First-principles data

O vacancy near the amorphous ZrO2/amorphous Al2O3 interface, interface 2, depth 1.7 Å into a-ZrO2, CN(Al) = 1, CN(Zr) = 2; TASK (remark: one site in one model; the glass itself may hold the carrier; includes a wider rearrangement of the stack; the carrier is trapped on other atoms nearby; not converged with the cell's size; the same calculation in HSE06 missed its lab check); transition level above valence band of amorphous ZrO2 (+1/0) 4.53 eV
interstitial H near the interface of amorphous ZrO2 on amorphous SiO2, 4.6 Å into the amorphous ZrO2 from interface 1, bonded to 1 O at charge +1, bonded to 3 Zr at charge -1; HISS (remark: one site in one model; a metastable level in HSE06; the H stays a proton, with its electrons on the stack's own atoms; its depth differs with its charge; the same calculation in HSE06 missed its lab check); transition level above valence band of amorphous ZrO2 (0/-1) 3.16 eV